With r²SCAN, we obtain for boron at the coherent heterophase boundary joining the (111) plane of rhodium to the (0001) plane of ruthenium (replacing one Rh atom 2.5 Å from the interface, one solute per 0.75 nm², 1:1 commensurate surface cells, twist angle 0°, in-plane strains of -0.6% and -0.6% in Ru) (remark: not checked against measurements; an idealized interface, with no sites tried inside the Ru; the solute relaxes over 1 Å off that site) a segregation energy from interstitial solution in bulk rhodium (negative when the solute is bound) of 1.25 eV. With r²SCAN, we obtain for B at the Σ11 (113)[1-10] symmetric tilt grain boundary in fcc Rh (substituting for Rh 0.3 Å from the boundary plane, one solute atom per 0.84 nm²) (remark: this method missed its lab check; the solute relaxes over 1 Å off that site) a segregation energy from interstitial solution in bulk rhodium (negative when the solute is bound) of 0.45 eV. With GGA-PBEsol, we obtain for N at the coincidence interface of Rh(111) with N-terminated WC-type TaN(0001) (interfacial solute density of one atom per 1.00 nm², 16:13 surface cells in coincidence at 13.9°, TaN side strained by 1.5% and 1.5%) (remark: not checked against measurements; an idealized interface, with no sites tried inside the TaN) an E_seg at the most stable segregation site, relative to an interstitial site in bulk Rh (negative if bound) of -0.02 eV. Calculations on B at the metal/ceramic-type coincidence boundary joining Rh(111) to the Si-terminated (111) face of 3C-SiC (interfacial solute density of one atom per 0.75 nm², 4:3 surface cells in coincidence at 30°, SiC side strained by 0.7% and 0.7%) with r²SCAN (remark: not checked against measurements; an idealized interface, with no sites tried inside the SiC) yield an E_seg at the most stable segregation site, relative to an interstitial site in bulk Rh (negative if bound) of -0.31 eV. Calculations on H at the coincidence boundary between Rh (111) and hexagonal wurtzite AlN (000-1) terminated by N (preferred interstitial site, one solute in every 0.75 nm², 4:3 surface cells coincident, 30° twist, AlN lattice strained by -0.1% and -0.1%) with r²SCAN (remark: not checked against measurements; an idealized interface, with no sites tried inside the AlN) yield a segregation energy from interstitial solution in bulk rhodium (negative when the solute is bound) of -0.09 eV. Calculations on oxygen segregated at the Rh(111)∥TiN(001) coincidence interface (interfacial solute density of one atom per 1.00 nm², 16:11 surface cells in coincidence at 4.3°, TiN side strained by 2.4% and -0.8%) with GGA-PBEsol (remark: not checked against measurements; an idealized interface, with no sites tried inside the TiN) yield an E_seg at the most stable segregation site, relative to an interstitial site in bulk Rh (negative if bound) of -2.08 eV.